When an In atom (with a share of the trapped electrons; neighbours O at 2.14, 2.17, 2.19, 2.21 and 2.24 Å; nearest metal Ga at 2.74 Å; 4.63 Å from the defect) at interstitial H (charge -1; as a hydroxyl; nearest metals Ga at 2.5 Å, Ga at 2.7 Å, In at 2.8 Å, Ga at 3.2 Å and Zn at 3.2 Å) in InGaZnO₄ in the amorphous phase is calculated with LAK on r²SCAN geometries (remark: such values missed their lab check, which had only other elements; a learned potential made the glass; it may ionize in a larger cell; metals trap two of the electrons, and in HSE06 such forms are almost never as stable as charge +1; includes a lasting rearrangement of the glass), the C_Q (e²qQ/h) of ¹¹⁵In is 166 MHz and the EFG tensor asymmetry is 0.75.

When the reaction [C4H7O2]* + Hf(NMe2)4 → NMe2* + [C4H7O2]Hf(NMe2)3 (Hf(NMe2)4 = tetrakis(dimethylamido)hafnium) at a full inhibitor layer of butanoic acid (bound by nPrCOOH + OH* → C4H7O2* + H2O; 3.4 per nm²), less one molecule per cell, on amorphous SiO₂ with 4.1×10¹⁴ OH/cm² (1.45 nm² cell) is calculated with rev-vdW-DF2//r²SCAN+rVV10 (remark: not checked against measurements; one patch of a glass that a learned potential made; the by-product is still bonded; the slab has a lower form), the energy of the byproduct-bound intermediate relative to the separated reactants is -0.11 eV.